{"formula": "AlN", "case": "Be–Hf defect pair (Be_{Al}–Hf_{Al}), charge state 0", "xc": "r2SCAN meta-GGA", "remark": "such values missed their lab check", "initial-state N 1s BE shift vs. pristine bulk (one atom, 1.2 Å from defect center) [eV]": -0.14, "initial-state N 1s BE shift vs. pristine bulk (one atom, 1.9 Å from defect center) [eV]": 0.11, "initial-state chemical shift of the N 1s binding energy with respect to the defect-free host, averaged over 2 atoms located 2.7 Å from the center of the defect [eV]": 0.23, "initial-state chemical shift of the N 1s binding energy with respect to the defect-free host, averaged over 2 atoms located 2.9 Å from the center of the defect [eV]": -0.47, "initial-state N 1s BE shift vs. pristine bulk (one atom, 3.4 Å from defect center) [eV]": 0.46}
{"formula": "fluorinated bixbyite Y2O3(111) at a bridging F coverage of 3.1 nm⁻²", "case": "surface O atom (bonded to H and 3 Y; 0.5 Å below the adsorbate-free surface's top heavy atom) beside reacted acetic acid (split into C2H3O2 (on Y) and H (on O)), surface coverage 0.52 nm⁻²", "xc": "r2SCAN on r2SCAN+rVV10 geometries", "remark": "other products may be lower", "net Bader charge of the oxygen atom in the ground state [e]": -1.41, "Bader charge on core-ionised O, counting the hole's positive charge [e]": -1.01}
{"formula": "amorphous In-Ga-Zn oxide (In:Ga:Zn = 2:3:1)", "case": "O atom (bonded to 1 In and 2 Zn; 3.30 Å from the defect) at an O vacancy (charge 0; the missing O was bonded to 1 In, 1 Ga and 2 Zn; nearest metals Ga at 1.3 Å, Zn at 1.8 Å, Zn at 1.9 Å, In at 2.4 Å and In at 3.3 Å)", "xc": "HSE06 on r2SCAN geometries", "remark": "such values missed their lab check; a learned potential made the glass", "C_Q(¹⁷O) [MHz]": 4.53}
{"formula": "monoclinic HfO2", "case": "Sn–W defect pair (Sn_{Hf}–W_{Hf}), charge -1, spin 1/2, about C1 symmetry, nucleus: O with 2 Hf at 2.01 to 2.09 Å and 1 Sn at 2.09 Å, 3.85 Å from the atom with the most spin", "xc": "r2SCAN on HSE06 geometries", "remark": "this charge is never the stable one; may be spin-contaminated; in a test radical the isotropic part was over 25% off the all-electron value", "¹⁷O isotropic hyperfine coupling constant [MHz]": 63.2, "¹⁷O dipolar hyperfine coupling T (A∥ = a_iso + 2T) [MHz]": 8.02}
{"formula": "insertion reaction IrH(PF3)4 + SiH2 → Ir(SiH3)(PF3)4 in the gas phase", "xc": "PW6B95-D3(BJ) on a saddle from the learned potential OrbMol-v2", "remark": "not checked against measurements; DFT didn't confirm this saddle", "E_el(TS) − ΣE_el(isolated reactants) for the singlet path [kJ/mol]": 24.7}
{"formula": "gaseous Pt(OH)(acac)⁻", "case": "doublet, anion of: (acetylacetonato)(hydroxo)platinum", "xc": "ωB97X-D3(BJ)", "net Hirshfeld charge on the Pt atom [e]": 0.00, "total Hirshfeld charge on the hydroxido ligand [e]": -0.42, "Hirshfeld charge of the acetylacetonate ligand [e]": -0.58, "Hirshfeld spin population on the Pt atom": 0.83, "spin population (Hirshfeld) of the hydroxido ligand": 0.06, "net Hirshfeld spin on the acetylacetonate (acac) ligand": 0.11}
{"formula": "Rh", "sg": "Fm-3m", "case": "cleavage along a (111) plane doped with La at Rh sites, Γ_La = 4.0 nm⁻² (1 per 4 primitive 2D cells), cell charge q = 0, cleaved between atomic planes spaced by 2.19 Å", "xc": "RPBE on rescaled r2SCAN geometries", "remark": "not checked against measurements; may be of another magnetic state", "change in unrelaxed cleavage energy per La atom with respect to the pristine crystal [eV]": -1.41, "critical stress σ_c for rigid cleavage, estimated at the r²SCAN peak-stress opening [GPa]": 20.7, "relative change in peak traction compared with the pure crystal, estimated at the r2SCAN peak opening [%]": -30.5}
{"formula": "WSi2", "sg": "I4/mmm", "case": "S trapped at a vacancy of Si, S next to 5 W and 9 Si, including the vacancy's formation, S taken from S2 gas, removed Si referred to the pure element", "xc": "r2SCAN meta-GGA", "remark": "not checked against measurements; vacancy energies converge slowly with the cell's size in this crystal", "E_sol (no ZPE) [eV]": 1.48, "dissolution energy including zero-point vibrational energy [eV]": 1.52}
{"formula": "Si(100)-(2×1), with one H on each dimer atom", "case": "etch step (*Si)2(*SiH)SiH + H2O2(g) → (*Si)2SiH(OH) + *SiH(OH) (H2O2 breaking the Si-Si dimer bond; biaxially strained by -2%), 1.14 nm² cell", "xc": "r2SCAN+rVV10", "remark": "not checked against measurements", "reactant adsorption energy (negative if bound) [eV]": -0.26, "ΔE_rxn from isolated reactants to product [eV]": -5.24}
{"formula": "the aqueous cleavage of the Si-Si bond of SiF3-Si(OH)3 (a cluster model of silicon) by HF", "case": "3 further explicit waters, etchant at 1 mol/L, associative path", "xc": "ωB97M-V/SMD//B3LYP-D4", "remark": "this method missed its lab check; in ωB97M-V/SMD it lies below a neighboring minimum, so is no barrier from that side", "Gibbs energy ΔG of transition state 3 (hydrogen transfer step) with respect to infinitely separated reactants at 25 °C [kJ/mol]": 58.2}
{"formula": "low quartz (SiO2)", "case": "C–vacancy defect pair (C_{Si}–v_{O}), M_tot = 1 μ_B at q = +1, M_tot = 0 μ_B at q = 0, metastable state at q = 0", "xc": "HSE06 hybrid DFT", "remark": "one charge is never the lowest (negative U); such energies were too low in their lab check", "vertical emission energy for radiative electron capture at charge state +1 [eV]": 1.54, "optical ionization energy (vertical) for hole detrapping from charge +1 [eV]": 6.28}
{"formula": "*CO2 → *CO + *O on Ru(10-15) predosed with oxygen to 8.9 atoms nm⁻²", "case": "in-plane cell area 1.35 nm²", "xc": "optB88-vdW//rev-vdW-DF2", "remark": "not checked against measurements; the layer rearranges into a higher form than its reference, and a lower one may exist; the search may have missed a lower arrangement of the layer", "reaction energy for separately adsorbed reactants and products [eV]": 0.16}
{"formula": "hydroxylated hexagonal La2O3(0001) (10.0 OH/nm²)", "case": "C atom (in C6H17N2OZr; bonded to 3 H and C; one of 2 alike) of the adsorbed product of the step O-Zr(NEtMe)3* + H2O → O-Zr(NEtMe)2(OH)* + HNEtMe (earlier: Zr(NEtMe)4 binds at O-H and loses NEtMe as HNEtMe), surface coverage 0.83 nm⁻²", "xc": "HSE06 ΔSCF on r2SCAN+rVV10 geometries", "remark": "its lab check passed, but had no case like this; one of several forms of this termination; the surface is metastable, as it has a lower form; the product may have lower forms; a little less sure, as it converged slowly", "C 1s binding energy (referenced to the vacuum level of the adsorbate-free surface, calibrated to one measured line) [eV]": 288.97}
{"formula": "a-Si3N4 surface model with 4.3 NH2 sites and 4.3 NH sites per nm²", "case": "etch step (*N)2(*NH)Si(NH2) + HCl(g) → (*N)2(*NH)SiCl + NH3(g) (HCl replacing NH2), surface Si with pre-reaction bonds to N of 1.71, 1.71, 1.81 and 1.85 Å, of which the 1.71 Å one breaks, lateral cell area 1.16 nm²", "xc": "HSE06-D3(BJ)//r2SCAN+rVV10", "remark": "r2SCAN+rVV10 missed its lab check on barriers; a higher saddle may lie on the way; a proton is already shared or passed in the adsorbed state; its edge-sharing tetrahedra may be unusually reactive; one patch of a glass that a learned potential made; one site of one small amorphous model; the saddle covers only a later part of the step; the surface is metastable, as it has a lower form", "activation energy from the adsorbed state [eV]": 1.68}
{"formula": "reaction SiHCl3* → SiCl3* + H* on Si-terminated CoSi2(111) precovered with 2.7 Me-amd per nm²", "case": "1.49 nm² cell, Me-amd: N,N'-dimethylacetamidinate", "xc": "RPBE//rev-vdW-DF2", "remark": "the layer has a lower arrangement that the search missed; the barrier may be too low, as DFT didn't follow the whole path; the reactant is unbound in this method, so this means little", "reaction barrier measured from the adsorbed reactant [eV]": 1.00}
{"formula": "non-crystalline In-Ga oxide of metal composition In:Ga = 1:2", "case": "O atom (of a hydroxyl; neighbours Ga at 1.87 Å (which has 4 O), Ga at 2.20 Å (5 O), Ga at 2.31 Å (5 O); H at 1.008 Å; 1.01 Å from the defect) at interstitial H (charge +1; as a hydroxyl; nearest metals Ga at 2.2 Å, Ga at 2.4 Å, Ga at 2.7 Å, Ga at 2.7 Å and Ga at 2.8 Å)", "xc": "LAK ΔSCF on r2SCAN geometries", "remark": "a learned potential made the glass; includes a lasting rearrangement of the glass; without the cell's charged background, about 0.2 eV higher per unit of positive charge", "O 1s core-level shift (CLS) from the mean O binding energy in the pristine film [eV]": 1.14}
{"formula": "the first transition state in the aqueous cleavage of the Al-N bond of AlF2(H2O)-NHAl(OH)2(H2O) (a cluster model of AlN) by F⁻", "case": "3 further explicit waters, etchant at 1 mol/L, a path on which the metal first binds the new group; at this point: Al-F forms and 2 H transfers", "xc": "B3LYP-D4/C-PCM", "Al(central)–N(leaving) bond length [Å]": 1.908, "absolute value of the imaginary frequency [cm-1]": 110, "incipient Al–F bond length [Å]": 2.454, "angle between the incoming and leaving groups at the reaction center [deg]": 78}
{"formula": "InP", "sg": "F-43m", "case": "P primary knock-on atom (PKA), 4-fold coordinated by In, 144 atoms in the cell, 0 K, knock-on direction ≈3° from [100] and 52° from an outward bond vector, In atom 4.5 Å ahead and 1.9 Å off that line, one run with recoil energy 10.9 eV", "xc": "r2SCAN molecular dynamics", "recoil atom displacement after 38.62 fs [Å]": 2.32, "recoil atom displacement after 58.64 fs [Å]": 3.08, "recoil atom displacement after 88.5 fs [Å]": 3.51, "recoil atom displacement after 130.24 fs [Å]": 3.90, "recoil atom displacement after 192.85 fs [Å]": 4.30, "recoil atom displacement after 291.98 fs [Å]": 4.36}
{"formula": "alpha-Al2O3", "sg": "R-3c", "case": "interstitial Mo, net spin 1 μB at charge -1 and 0 μB at charge -2", "xc": "r2SCAN + one-dimensional multiphonon theory with HSE06 coupling", "remark": "one charge is never the lowest (negative U); such values missed their lab check badly, and real capture can be far faster", "σ_n (direct multiphonon, 300 K, q = -1) [cm²]": 1.6e-17}
{"formula": "SnS2", "sg": "P-3m1", "case": "1T polytype, in tension along [10-10], other stresses relaxed", "xc": "r2SCAN+rVV10", "remark": "past the first instability in r2SCAN+rVV10", "gap between the layers (at 15% tensile strain) [Å]": 2.833, "gap between the layers (at 17.5% tensile strain) [Å]": 2.797, "gap between the layers (at 18.8% tensile strain) [Å]": 2.776, "gap between the layers (at 20% tensile strain) [Å]": 2.785}
{"formula": "Gd-doped monoclinic HfO2 (P21/c) with Gd on 6.25% of cation sites and charge-compensating vacancies on 1.56% of O sites", "case": "on a (001) polar-phase template at +2% epitaxial strain, in its own energetically favored orientation, one Hf30Gd2O63 quasirandom configuration", "xc": "r2SCAN+rVV10", "remark": "not checked against measurements", "ΔE vs. polar Pca21 film [meV per formula unit]": -62.1}
{"formula": "short-circuited TiN(111)/Pca2_1-Hf0.5Zr0.5O2(001)/TiN(111) heterostructure with each electrode terminated by its Ti plane", "case": "8 cation planes thick, ordered alloy, rock-salt TiN strained to fit the film, abrupt single-domain model, polarization counted from cubic fluorite, with 1/2 H added for each outermost cation at its top interface", "xc": "RPBE on r2SCAN+rVV10 geometries", "remark": "not checked against measurements; such voltages were far off in lab checks, mostly with the wrong sign", "built-in bias from the top-minus-bottom electron barrier difference at zero electric displacement [V]": 0.51}
{"formula": "non-crystalline In-Zn oxide of metal composition In:Zn = 1:5", "case": "O atom (bonded to 1 In and 3 Zn; 3.73 Å from the defect) at interstitial H (charge -1; as H on metal; nearest metals Zn at 1.7 Å, Zn at 1.7 Å, Zn at 1.9 Å, Zn at 3.1 Å and Zn at 3.2 Å)", "xc": "LAK on r2SCAN geometries", "remark": "such values missed their lab check; a learned potential made the glass; usually not the lowest form at this charge; the sign means little, as η is near 1", "C_Q(¹⁷O) [MHz]": 0.94}
{"formula": "MgO", "sg": "Fm-3m", "case": "interstitial C, neutral, 2 unpaired electrons", "xc": "HSE06 (partly with r2SCAN force constants) + T-matrix", "remark": "not checked against measurements; leaves out scattering by the defect's spin or reorientation", "lowest-lying phonon scattering resonance frequency, phase-shift derived, sharp or broad [THz]": 5.1}
{"formula": "reaction AlH(CH3)2* → Al(CH3)2* + H* on Al-terminated γ-TiAl(110) precovered with 17.5 Al per nm²", "case": "in-plane cell area 1.37 nm²", "xc": "optB88-vdW//rev-vdW-DF2", "remark": "the same calculation in rev-vdW-DF2 missed its lab check on clean surfaces' barriers", "transition-state energy referenced to the vapor-phase reactant [eV]": -0.88, "change in transition-state energy from the clean surface, with both energies relative to the gas [eV]": 0.57}
{"formula": "non-crystalline In-Ga oxide of metal composition In:Ga = 2:1", "case": "Ga atom (bonded to 4 O at 1.83 to 1.93 Å), pristine, quenched model 4", "xc": "r2SCAN with semicore states", "remark": "such values missed their lab check; a learned potential made the glass", "nuclear quadrupole coupling constant C_Q of ⁷¹Ga [MHz]": 25.0}
{"formula": "B3 AlP", "case": "interstitial Zn, defect charge +2, concentration 1e20 cm⁻³, carrier-phonon scattering not included", "xc": "HSE06 (partly with r2SCAN force constants) + T-matrix and Boltzmann transport", "remark": "the same calculation in r2SCAN missed its lab check on dopants that give free carriers; the defect's scattering is probably a little low", "mean phonon-defect scattering rate at 1 THz (force-constant perturbation only) [ns⁻¹]": 0.014, "mean phonon-defect scattering rate at 1.5 THz (force-constant perturbation only) [ns⁻¹]": 0.10, "mean phonon-defect scattering rate at 2 THz (force-constant perturbation only) [ns⁻¹]": 0.52, "mean phonon-defect scattering rate at 3 THz (force-constant perturbation only) [ns⁻¹]": 11, "mean phonon-defect scattering rate at 4 THz (force-constant perturbation only) [ns⁻¹]": 61, "mean phonon-defect scattering rate at 6 THz (force-constant perturbation only) [ns⁻¹]": 96}
{"formula": "non-crystalline Ga-Zn oxide of metal composition Ga:Zn = 2:1", "case": "O atom (bonded to 2 Ga and 2 Zn at 1.88 to 2.16 Å), pristine, quenched model 5", "xc": "r2SCAN with semicore states", "remark": "such values missed their lab check; a learned potential made the glass", "C_Q(¹⁷O) [MHz]": 3.63}
{"formula": "pseudomorphic Al0.25Ga0.75N/GaN(0001)", "case": "Al atom (bonded to 3 N at 1.85 to 1.86 Å; 2.0 Å from the defect's centre; 3.5 Å into the Al0.25Ga0.75N from the interface at the N face (000-1) of GaN) at an N vacancy (charge +1; 4.1 Å into the Al0.25Ga0.75N from the interface at the N face (000-1) of GaN) in a stack", "xc": "PBEsol ΔSCF on HSE06 geometries", "remark": "atoms' shifts narrowly missed their lab check; one small model of the interface; the alloy is an ordered stand-in; the frozen core made Al's shifts 12% off in test molecules", "shift in the aluminum 2p core-electron binding energy from its mean inside the pristine Al0.25Ga0.75N [eV]": 0.70, "Al 2p initial-state shift with respect to the average binding energy in the interior of the Al0.25Ga0.75N without the defect [eV]": 1.04, "contribution of final-state effects to the aluminum 2p XPS peak shift from the mean position inside the Al0.25Ga0.75N without the defect [eV]": -0.34}
{"formula": "zincblende Si0.5Ge0.5", "sg": "F-43m", "case": "Sn–vacancy defect pair (Sn_{Ge}–v_{Si}), an ordered alloy, charge +1, spin 1/2, about Cs symmetry, nucleus: Si with 3 Ge at 2.39 to 2.44 Å and 1 Sn at 2.71 Å, 4.37 Å from the atom with the most spin, mean of 2 alike", "xc": "DD-PBE0 on HSE06 geometries", "remark": "sensitive to the k-mesh; rough, as it's sensitive to the k-mesh; the isotropic part lacks core polarization", "²⁹Si Fermi contact term [MHz]": -6.65, "anisotropic part b of the silicon-29 hyperfine interaction (where A∥ = a + 2b) [MHz]": -1.82}
{"formula": "LiF(100)", "case": "ligand transfer F* + BCl3 → Cl* + BFCl2, which hands Cl to a top Li atom (originally bonded to 5 F), surface area of 1.18 nm² per cell", "xc": "rev-vdW-DF2//r2SCAN+rVV10", "remark": "r2SCAN+rVV10 missed its lab check on barriers; a lower path may exist; a more strongly bound state lies off this path; the saddle may be that of another motion", "effective activation energy E_a,eff (largest uphill climb from any state to a later one, desorption included) [eV]": 0.48}
{"formula": "monoclinic (P21/c) Hf0.5Zr0.5O2 with Gd on 12.5% of cation sites and F on 6.25% of anion sites", "case": "0 GPa, Hf14Zr14Gd4O60F4 quasirandom supercell, single configuration", "xc": "r2SCAN+rVV10", "mean strain-clamped static permittivity, electronic plus ionic": 17.9, "ε_min^S (static, smallest principal value)": 15.1, "intermediate principal component of the static permittivity tensor (clamped)": 18.8, "highest principal static k value at fixed strain": 19.7}